First-principles data

Calculations on a neutral Mg-on-In antisite (site 4 of 4) in SrMg2In9 (P4/mmm) (24-atom cell) with r²SCAN yield a density of states within about 0.4 eV of the Fermi level of 0.400 states/eV per atom.
Calculations on the Hf3 Si2(100) surface (P4/mbm) (10.5-Å-thick slab) with r²SCAN yield a work function of 3.8 eV.